Computed values

According to DFT-LDA, intermetallic TiTaCo6 (P4/mmm, tetragonal) (uniaxial strain ∥ [100]: +3.6%) has a DOS within ~0.2 eV of E_F of 1.119 states/eV per atom, a strain energy of 10.29 meV atom⁻¹ and a uniaxial normal stress (compression negative) of 8.687 GPa.